[DFT (PBE)] rock-salt YSb(001) surface, 9.3 Å thick layer: average nearest-neighbor distance = 3.049 Å, film thickness t from the outermost nuclear positions = 6.397 Å, shortest interatomic distance d_min = 2.991 Å
[DFT (PBE)] Bi2Pd (space group I4/mmm), (100) surface, 6.7 Å film: average nearest-neighbor distance = 2.831 Å, film thickness t from the outermost nuclear positions = 5.080 Å, shortest interatomic distance d_min = 2.787 Å
[DFT (PBEsol)] ZrSi2(001) surface (space group Cmcm), 7.3 Å thick layer: average nearest-neighbor distance = 2.512 Å, film thickness t from the outermost nuclear positions = 5.701 Å, shortest interatomic distance d_min = 2.382 Å
[DFT (PBEsol)] In3GaN3As(11-20) surface (space group P3m1), 7.1 Å thick layer: average nearest-neighbor distance = 2.106 Å, film thickness t from the outermost nuclear positions = 6.935 Å, shortest interatomic distance d_min = 1.890 Å
[DFT (r2SCAN)] NiCuAl3(11-20) surface (space group P-3m1), 8.1 Å thick layer: average nearest-neighbor distance = 2.407 Å, film thickness t from the outermost nuclear positions = 6.390 Å, shortest interatomic distance d_min = 2.376 Å
[DFT (LDA)] ilmenite-type MgGeO3(11-20) surface, 9.8 Å thick layer: average nearest-neighbor distance = 1.872 Å, film thickness t from the outermost nuclear positions = 9.161 Å, shortest interatomic distance d_min = 1.787 Å
[DFT (PBEsol)] Ni2CuAl3 (space group Cmmm), (010) surface, 18.4 Å film: average nearest-neighbor distance = 2.470 Å, film thickness t from the outermost nuclear positions = 16.70 Å, shortest interatomic distance d_min = 2.406 Å
[DFT (PBEsol)] CdZn2O3(010) surface (space group Imm2), 10.0 Å thick layer: average nearest-neighbor distance = 1.962 Å, film thickness t from the outermost nuclear positions = 8.654 Å, shortest interatomic distance d_min = 1.859 Å